[B2GP-PLYP-D3(BJ)//ωB97X-D3(BJ)] gas-phase formation of the bare B⁺ ion via e⁻ + B(AsH₃) → B⁺ + AsH₃ + 2e⁻ (remark: not checked against measurements): thermochemical threshold energy at 0 K = 8.68 eV
[r²SCAN-D4//ωB97X-D3(BJ)] gas-phase dissociative ionization e⁻ + AsH2Ph → AsH2 + Ph⁺ + 2 e⁻ (remark: not checked against measurements): thermochemical threshold energy at 0 K = 11.11 eV
[ωB97M-V//ωB97X-D3(BJ)] the gas-phase dissociative ionization e⁻ + Mg(OH)(OEt) → Mg(OEt) + OH⁺ + 2 e⁻ (remark: not checked against measurements): thermochemical threshold energy at 0 K = 17.66 eV
[PBE0-D3(BJ)//ωB97X-D3(BJ)] dipolar dissociation (DD) channel e⁻ + RuCl₃(OH) → [OH]⁻ + [RuCl₃]⁺ + e⁻ (gas phase) (remark: not checked against measurements): thermochemical threshold energy at 0 K = 10.41 eV
[B2GP-PLYP-D3(BJ)//ωB97X-D3(BJ)] the gas-phase dissociative electron attachment e⁻ + SiH2(NCO) → SiH(NCO)⁻ + H (remark: not checked against measurements): thermochemical threshold energy at 0 K = 1.36 eV
[r²SCAN-D4//ωB97X-D3(BJ)] the gas-phase ion-pair formation e⁻ + SiCl2(NHMe2) → SiCl(NHMe2)⁺ + Cl⁻ + e⁻ (remark: not checked against measurements): thermochemical threshold energy at 0 K = 6.89 eV
[PBE0-D3(BJ)//ωB97X-D3(BJ)] gas-phase EI fragmentation pathway Si(O)H₂ + e⁻ → SiH₂ + O⁺ + 2e⁻ (remark: not checked against measurements): thermochemical threshold energy at 0 K = 19.98 eV
[CCSD(T)//ωB97X-D3(BJ)] the gas-phase dissociative ionization e⁻ + Ir(CNMe) → Ir + CNMe⁺ + 2 e⁻, CNMe: methyl isocyanide (remark: not checked against measurements; some of this molecule's thresholds have a large triples correction): thermochemical threshold energy at 0 K = 14.02 eV
[B2GP-PLYP-D3(BJ)//ωB97X-D3(BJ)] the gas-phase dissociative electron attachment e⁻ + MgH(tBu) → MgH⁻ + tBu (remark: not checked against measurements): thermochemical threshold energy at 0 K = 1.31 eV
[CCSD(T)//ωB97X-D3(BJ)] gas-phase dissociative electron attachment e⁻ + n-C5H12 → CH3CH2CHCH2CH3 + H⁻, parent molecule: pentane (remark: not checked against measurements): thermochemical threshold energy at 0 K = 3.46 eV
[PBE0-D3(BJ)//ωB97X-D3(BJ)] gas-phase dissociative ionization e⁻ + AlCl(OtBu) → Al(OtBu) + Cl⁺ + 2 e⁻ (remark: not checked against measurements): thermochemical threshold energy at 0 K = 16.06 eV
[PBE0-D3(BJ)//ωB97X-D3(BJ)] dissociative electron ionization of gaseous Co(allyl) to the allyl cation, a neutral cobalt atom and 2 electrons (remark: not checked against measurements): thermochemical threshold energy at 0 K = 9.92 eV
[CCSD(T)//ωB97X-D3(BJ)] reaction RuF₂(CO)₂(g) + e⁻ → RuF(CO)₂⁺(g) + F⁻(g) + e⁻ (remark: not checked against measurements; a ground state's spin is unsure): thermochemical threshold energy at 0 K = 9.18 eV
[B2GP-PLYP-D3(BJ)//ωB97X-D3(BJ)] dissociative ionization of gas-phase MoCl₂(CO)₃ by electron impact to give MoCl(CO)₃⁺ + Cl + 2e⁻ (remark: not checked against measurements; a ground state's spin is unsure): thermochemical threshold energy at 0 K = 11.56 eV
[CCSD(T)//ωB97X-D3(BJ)] dissociative electron attachment to gas-phase InBr₂ yielding Br⁻ and InBr (remark: not checked against measurements): thermochemical threshold energy at 0 K = -1.91 eV
[PBE0-D3(BJ)//ωB97X-D3(BJ)] Rh(CO)⁻ formation through loss of neutral NH₃ in DEA to gaseous Rh(CO)(NH₃) (remark: not checked against measurements): thermochemical threshold energy at 0 K = 0.17 eV